{"compound": "Si(111), with one OH on each top Si atom", "system": "recoil ejection of H from the surface, T = 0 K, cell area A = 1.15 nm², E_recoil = 5.394 eV, outward and ⊥ surface, H bound to 1 surface O, height −0.01 Å relative to the topmost atom, single trajectory", "method": "r2SCAN molecular dynamics", "E_⊥(H) at t = 1.76 fs [eV]": 3.68, "E_⊥(H) at t = 4.14 fs [eV]": 1.12, "E_⊥(H) at t = 9.08 fs [eV]": 0.28, "E_⊥(H) at t = 16.5 fs [eV]": 0.24}